First-principles data

1. MoRu$_7$ in No. 35: rMS-RPBEl calculated band gap 0.0 eV